Simulation summary

Within DFT-PBEsol, Zr₄VC₅ (R3̄m) (+0.75% (0001) biaxial strain) is found to have a density of states within about 0.2 eV of the Fermi level of 0.319 states/eV per atom, an energy relative to the unstrained cell of 2.076 meV/atom and a mean in-plane stress, positive in tension of 3.731 GPa.
Within DFT-PBE, K₃Bi (Fm3̄m) (under 2 GPa) is found to have a mean electron mass of 0.08 electron masses.